Calculated properties

formula & space group & theory & bulk modulus K [GPa] \\
\hline
La2NiS & Cmcm & r²SCAN+rVV10 & 63 \\